When neutral Pt_Mg in Mg2Pt4AlSi3 (space group P-4m2) (40-atom cell) is calculated with r²SCAN, the average outward relaxation of the first-neighbor shell around the defect is -0.023 Å and the maximum change in position of a host atom is 0.212 Å. We ran SevenNet-0 (machine-learned potential) on neutral Si_Sn (site 2 of 3) in ordered Sn0.375Ge0.25Si0.375 (space group Pmm2) (32-atom cell, from the pure elements) and found that its formation enthalpy is 0.1 eV. We ran HSE06 on the (110) surface plane of Nb5WMn4 (space group P4/mmm) (8.7 Å film) and found that its calculated VBM–CBM gap is 0.0 eV. When Co_Sn in A15 Ta3Sn (6.25% Co) is calculated with r²SCAN, the lattice constant a is 5.279 Å, the mean dopant–neighbour distance over the 12 closest atoms is 2.871 Å and the atomic volume change ΔΩ/Ω0 is -0.876 %.